Computed values

## β-Si$_{3}$N$_{4}$(0001) with 6.0 × 10¹⁴ NH$_{2}$/cm² and 6.0 × 10¹⁴ NH/cm², etch step (*N)SiF3 + H(g) → *N• + SiHF3(g) (H• breaking the last Si-N back bond, from the Si side; once the site has reacted with 2 HF), 1.50 nm² surface cell
HSE06-D3(BJ)//r2SCAN+rVV10 results
computed gap of the thin slab with its surface states (before the step): 4.48 eV
highest occupied level of the slab (before the step, relative to vacuum): -5.32 eV
lowest unoccupied level of the slab (before the step, relative to vacuum): -0.84 eV
computed gap of the thin slab with its surface states (after the step, with any gaseous product gone): 1.86 eV
highest occupied level of the slab (after the step, with any gaseous product gone, relative to vacuum): -4.92 eV
lowest unoccupied level of the slab (after the step, with any gaseous product gone, relative to vacuum): -3.06 eV